Simulation summary

According to rev-vdW-DF2//r²SCAN+rVV10, the etch step *GaF2 + HF(g) → *GaF2-F + H (on 1 O) (HF splitting its H-F bond; once the site has reacted with 2 HF) on adsorbate-free amorphous InGaZnO4 (periodic surface cell, 1.16 nm² in area) (remark: not checked against measurements; one patch of a glass that a learned potential made) has an adsorption energy before reaction (negative if bound) of -0.51 eV. According to r²SCAN + Landauer transport, the hcp Ru(0001) / 7 atomic planes of N-terminated WC-type TaN(0001) / hcp Ru(0001) junction (listed from the bottom up, matched at 16:13:16 surface cells, strained by up to 1.4%, each crystal's close-packed rows turned from the last one's by 14° then 14°) (remark: this method missed its lab check on sharp joins of pure metals; an idealized interface) has an area-normalized resistance of 9.84 fΩ m², a mean electron reflection probability of 94.3 % and a ballistic Landauer conductance per unit area of 0.09585 ×10¹⁵ S/m². According to r²SCAN + Landauer transport, the CsCl-type RuAl(110) / about 5 Å of melt-quenched TiN / CsCl-type RuAl(110) junction (lowest total energy among 3 small samples, stack order bottom → top, close-packed rows aligned parallel) (remark: this method missed its lab check on sharp joins of pure metals; a learned potential made the glass; the film has reacted with the leads) has an area-normalized resistance of 5.36 fΩ m², a mean electron reflection probability of 87.9 % and a ballistic Landauer conductance per unit area of 0.1642 ×10¹⁵ S/m². At the ωB97M-V//ωB97X-D3(BJ) level, the unimolecular decomposition of the free GaClBr2 cation to Br + GaClBr⁺ (remark: not checked against measurements) shows an E_diss at 0 K of 0.89 eV. At the r²SCAN+rVV10 level, the reaction In(HCOO)2* + F* → In vacancy + InF(HCOO)2(g) at a top In atom (originally bonded to 3 O and 3 F) on fluorinated (111)-oriented slab of bixbyite In2O3 with 3.4 × 10¹⁴ fluorine atoms per cm² (periodic surface cell, 1.78 nm² in area) (remark: not checked against measurements; a state may be metastable) shows an energy cost of releasing the etch product from the surface into the gas phase of 5.57 eV. According to optB88-vdW//rev-vdW-DF2, the reaction Si2* → 2 Si* on Al-terminated θ-CuAl2(001) (remark: the same calculation in rev-vdW-DF2 missed its lab check; an earlier saddle may be higher; no saddle was found on the path) has a forward barrier on the proposed reaction coordinate, measured from the adsorbed reactant of 0.15 eV. According to a collision-limit estimate on r²SCAN-D4//PBE0-D3(BJ), the gas-phase reaction WCl5(OiPr) → WCl4(OiPr) + Cl (remark: not checked against measurements) has an upper-bound log10 k(p→∞) at 200 °C, with k in s⁻¹ of -11.1, an upper-bound log10 k(p→∞) at 300 °C, with k in s⁻¹ of -6.2 and an upper-bound log10 k(p→∞) at 400 °C, with k in s⁻¹ of -2.8. According to HSE06-D3(BJ)//r²SCAN+rVV10, the etch step (*Si)2SiBr2 + Br2(g) → (*Si)SiBr3 + *SiBr (Br2 breaking the Si-Si back bond; once the site has reacted with 1 HBr) on Si(111) capped by a monolayer of H, one on each topmost Si (periodic surface cell, 1.15 nm² in area) (remark: not checked against measurements) has an adsorption energy before reaction (negative if bound) of -0.41 eV and a reaction energy relative to the separated reactants, at the most favorable site found of -1.03 eV. At the scalar-relativistic r²SCAN level, the O + Cd system (two neutral atoms in free space) (lowest state identified, spin-unrestricted SCF) shows a ⟨S²⟩ value at R = 1.8 Å of 0.00 and a ⟨S²⟩ value at R = 2 Å of 2.01. At the r2SCAN meta-GGA level, a vacancy of O next to interstitial H in Si2N2O in Cmc21 (charge -1) shows a Q_Si (Bader, single atom at r = 1.1 Å from the defect centre) of 2.48 e, a Q_Si (Bader, single atom at r = 1.9 Å from the defect centre) of 2.06 e, a Q_N (Bader, single atom at r = 2.3 Å from the defect centre) of -2.29 e, a Q_N (Bader, single atom at r = 2.5 Å from the defect centre) of -2.29 e, a Q_N (Bader, single atom at r = 2.7 Å from the defect centre) of -2.30 e and a Q_N (Bader, single atom at r = 2.8 Å from the defect centre) of -2.30 e. At the r2SCAN meta-GGA level, amorphous indium gallium zinc oxide (In:Ga:Zn = 1:1:2 in atomic ratio) with interstitial hydrogen (32 sampled electron trap sites, EF at the CBM) (remark: a learned potential made the glass) shows a fraction of sites with stable charge state +1 of 100 %. According to r²SCAN+rVV10, the band of the Hf-Cl stretch of Cl bonded to Hf (one mode per cell) at the reacting site after the step (O)2HfCl2* + H2O → (O)2HfCl(OH)* + HCl (earlier: HfCl4 binds at O-H and loses Cl as HCl, then the grafted group loses Cl as HCl to another O-H) on hydroxylated m-HfO2(-111) with 2.3 terminal and 2.3 bridging OH groups per nm² (computational cell 1.3 nm² in area) (remark: the product may have lower forms; less sure, as it couples to atoms that were held) has a weight of the assigned motion in the band of 68 %. According to transition-state theory with Eckart tunneling on PBE0-D3(BJ)//ωB97X-D3(BJ), the gas-phase conversion of SnCl4 to Sn(NH2NH)Cl3 via protonolysis by N2H4 with release of HCl (remark: the same calculation in ωB97M-V missed its lab check on rates) has a common logarithm of the high-pressure limiting rate coefficient in cm³ molecule⁻¹ s⁻¹ at 100 °C of -19.9, a common logarithm of the high-pressure limiting rate coefficient in cm³ molecule⁻¹ s⁻¹ at 200 °C of -18.6, a common logarithm of the high-pressure limiting rate coefficient in cm³ molecule⁻¹ s⁻¹ at 300 °C of -17.7 and a common logarithm of the high-pressure limiting rate coefficient in cm³ molecule⁻¹ s⁻¹ at 400 °C of -17.1. At the r²SCAN+rVV10 level, Hf0.5Zr0.5O2 (polar orthorhombic Pca2₁) doped with Gd on 12.5% of the cation sublattice and charge-balanced by vacancies on 3.12% of O sites ((111) film, εxx = εyy = -2%, single SQS cell (Hf14Zr14Gd4O62)) (remark: not checked against measurements) shows an average clamped static dielectric constant of 22.6, a through-thickness static dielectric constant at fixed strain of 23.8, a ⟨ε∞⟩ of 4.77, an ε11^S (static, a = long axis) of 19.9, a low-frequency dielectric constant along [010], clamped cell of 23.1 and a static k value along the polar c axis at fixed strain of 24.9. According to r²SCAN on r²SCAN+rVV10 geometries, a C atom (in C2H7N, which has no bond to the surface; bonded to 3 H and N; one of 2 alike) of reacted Sn(NMe2)4 (split into C6H18N3Sn (on Ru) and C2H7N (with H from the slab, with no bond to the surface)) on Ru(0001) with one fcc-bound H atom per top-layer Ru atom (adsorbed at a surface density of 0.99 × 10¹⁴ per cm²) (remark: other products may be lower; a charge-transfer final state, so the main line may lie higher) has a q_Bader(C) with the core hole (hole charge included) of -0.80 e and a Bader electrons gained by the adsorbate upon core-hole creation (overestimates the charge transfer) of 0.50. According to DFT (PBEsol), Cr_i in diamond-cubic Ge in Fd-3m (in the lowest-energy configuration along its migration path) (remark: the same calculation in r2SCAN missed its lab check) has an isotropic elastic dipole in charge state +1 with the Fermi level at the VBM (positive for lattice expansion) of 4.8 eV. According to ωB97X-D3(BJ), gaseous IrOCl (name: chlorooxoiridium) has an Ir–O separation of 1.651 Å, an Ir–Cl separation of 2.153 Å and a Cl–Ir–O angle of 158 deg. According to r²SCAN+rVV10, wurtzite AlN with Zn on 6.25% of the cation sites and W on 2.08% of the cation sites (stress-free, one quasi-random Al44Zn3WN48 cell) has an effective number of nearest neighbors of Al of 4.0, an average bond length of Al of 1.889 Å, an effective number of nearest neighbors of Zn of 3.9, an average bond length of Zn of 2.013 Å, an effective number of nearest neighbors of W of 4.0 and an average bond length of W of 1.871 Å. At the r²SCAN molecular dynamics level, one impact of a neutral 14.3 eV Xe atom on bare Pt(111) (incident at 45° from the normal, on a line that passes 0.89 Å from Pt at the top and 1.11 Å from Pt at the top, slab at 0 K, depths below the host's highest atom, negative above it) (remark: one trajectory, not a mean) shows a ΔE_pot at 291.2 fs of 3.67 eV. According to rev-vdW-DF2, S-substitutional F in freestanding ML 1T-HfS2 has a favored charge state with the Fermi energy at the gap centre of 1 e. At the PW6B95-D3(BJ)//ωB97X-D3(BJ) level, the metathesis reaction TiF4 + Al(CH3)3 → Ti(CH3)F3 + Al(CH3)2F in the gas phase (remark: not checked against measurements) shows a ΔHr(T = 298 K) of -16.8 kJ/mol. According to B2GP-PLYP-D3(BJ)//ωB97X-D3(BJ), the gas-phase DEA reaction SbOF3 + e⁻ → SbF3⁻ + O (remark: not checked against measurements) has a thermodynamic threshold energy at 0 K of 0.91 eV. At the r²SCAN+rVV10 level, one HCl molecule in SiOCN (amorphous, 11 at% H, model formula Si40O40N18C10H14) (lowest-energy solute site in one amorphous cell, centred 2.7 Å from the nearest atom of the solute-free host, minimum solute–host separation r(H–O) = 1.74 Å) (remark: not checked against measurements; the glass is a bond-switching model; for the intact gas, which may also react with the glass) shows an E_sol (vs. free gas, < 0 if bound) of -0.59 eV and a zero-point energy (ZPE) contribution to the energy of solution of 0.05 eV. According to rev-vdW-DF2, the Langmuir–Hinshelwood reaction O* + H2O* → 2 OH* on Ni(111) has a length of the breaking O-H bond in the transition state of 1.65 Å, a d(H–O) at the transition state for the incipient bond of 1.02 Å, a ν_imag of the transition state (magnitude, slab frozen) of 25 1/cm, a transition-state net Bader charge of the adsorbate of -1.01 e and a ΔZPE‡ (forward) of -0.05 eV. According to HSE06 (relaxed in HSE06) + transition-state theory with r²SCAN prefactors, amorphous indium gallium zinc oxide (In:Ga:Zn = 1:3:2 in atomic ratio) with interstitial hydrogen (N = 168 atoms, sample 3) (remark: a learned potential made the glass; the activation energy is too high, to judge by measurements) has an Ea from an Arrhenius fit of the defect diffusivity over 100–400 °C, charge state +1 of 1.71 eV and a log10 of the diffusion pre-exponential factor D0 in cm²/s, charge state +1, 100 to 400 °C of -1.5. At the optB88-vdW//rev-vdW-DF2 level, CH2OH(a) → HCHO(a) + H(a) on the Al-terminated (110) face of Al3Ta (remark: not checked against measurements) shows an energy change of the surface reaction, each species adsorbed on its own of -0.02 eV. At the r²SCAN+rVV10 level, t-phase ZrO2 (P42/nmc) with 12.5% B (cation-site basis) and 3.12% compensating O vacancies (O-site basis) (stress-free, Zr28B4O62 SQS supercell, one configuration) (remark: the tetragonal cell is distorted, and is tetragonal only on average) shows an average volume per cation of 33.15 Å3. At the DFT (PBEsol) level, the band of the umbrella of GeH3 bonded to Si (one mode per cell) at the reacting site after the step GeH4(g) → GeH3* + H* (at the two atoms of one dimer (bare Si and bare Si)) on clean Si0.5Ge0.5(001)-2×1 (2.5 nm² cell) (remark: the product may have lower forms) shows a harmonic wavenumber of 737 1/cm. According to one-shot HSE06 on r²SCAN+rVV10 orbitals and geometries, a free-standing (111) film of 6 cation layers cut from polar orthorhombic (Pca21) ZrO2 (polar axis c, bare) (remark: this method missed its lab check; the k-mesh can miss a band edge) has an E_vac − E_VBM(bulk) at the positive polar surface of 7.26 eV and an IP (bulk VBM, P⁻ surface) of 9.10 eV. According to r²SCAN+rVV10, the band of the symmetric C-H stretch of CH3 bonded to N (2 modes per cell) at the reacting site after the step O-H* + SiMe2(NMe2)2 → O-SiMe2(NMe2)* + HNMe2 on surface-hydroxylated α-Al2O3(0001) with bridge-bonded OH at an areal density of 15.3 nm⁻² (computational cell 1.4 nm² in area) (remark: such values missed their lab check in r2SCAN+rVV10; the product may have lower forms) has an intensity-weighted mean harmonic frequency of 2943 1/cm, a 0→1 transition wavenumber (Morse oscillator estimate) of 2807 1/cm and a harmonic frequency of the deuterated isotopologue (D replacing H) of 2117 1/cm. According to ωB97M-V//ωB97X-D3(BJ), e + RuFCl → Cl + RuF+ + 2e (dissociative ionization, gas phase) (remark: not checked against measurements) has a thermodynamic threshold energy at 0 K of 12.43 eV. At the RPBE//rev-vdW-DF2 level, the elementary step cyclo[CH(SiH)CHCHCHCH]_ads → Cp_ads + SiH_ads at the silicon-terminated CoSi2(111) surface (remark: the barrier may be too low, as DFT didn't follow the whole path) shows an ETS − EIS, with the adsorbed reactant as initial state of 1.22 eV.